Simulation summary

α-CsCl, (110) slab, slab thickness = 5.7 Å by PBE+D3(BJ) -> VBM depth below vacuum 5.45 eV; vs lab value: CsCl (Pm-3m): ionisation energy = 7.71 eV (photoelectric threshold)
ZrTiO4 (No. 31), (100) slab, slab thickness = 3.9 Å by HSE06 -> VBM depth below vacuum 8.67 eV
HfSn2SSe5, 2D slab by PBEsol -> VBM depth below vacuum 5.82 eV
1T-HfSe2 (P-3m1), sheet, 1 layer by HSE06@PBE -> VBM depth below vacuum 5.92 eV